crystal & space group & functional & elastic shear modulus [GPa] & E [GPa] & experiment \\
\hline
Ni2VGa & Fm-3m & DFT (r2SCAN) & 49 & 136 & - \\
Mn$_{4}$Tb$_{3}$CaO$_{12}$ & Pm & DFT (r2SCAN) & 78 & 206 & - \\
dolomite (calcium magnesium dicarbonate) & - & DFT (r2SCAN) & 48 & 123 & shear modulus 45.7 GPa (dolomite, 298 K, Voigt-Reuss-Hill average), Young's modulus 116.6 GPa (dolomite) \\
AgHg2GaTe4 & I-42m & r2SCAN+rVV10 & 15 & 41 & - \\
GaCuSeS & I2$_{1}$2$_{1}$2$_{1}$ & r2SCAN+rVV10 & 35 & 92 & - \\
Ru$_{2}$Hg$_{2}$O$_{7}$ & Fd-3m & DFT (r2SCAN) & 83 & 216 & - \\
V$_{2}$CaO$_{5}$ & Pmmn & r2SCAN+U & 49 & 122 & - \\
Ba(BrO$_{3}$)$_{2}$·H$_{2}$O & C2/c & DFT (r2SCAN) & 13 & 35 & - \\
Mn$_{2}$CaF$_{6}$ & P4$_{2}$/mnm & r2SCAN+U & 27 & 75 & - \\
PbAs$_{2}$O$_{6}$ & P-31m & DFT (r2SCAN) & 62 & 160 & - \\
MgRh8Sn2 & Immm & DFT (r2SCAN) & 61 & 166 & - \\
HfNbO4 & #109 & DFT (r2SCAN) & 86 & 229 & - \\